| crystal | space group | theory | magnetic moment per atom [μB per atom] |
|---|---|---|---|
| Ca2Bi5Sb | P4/mmm | r2SCAN meta-GGA | 0.00 |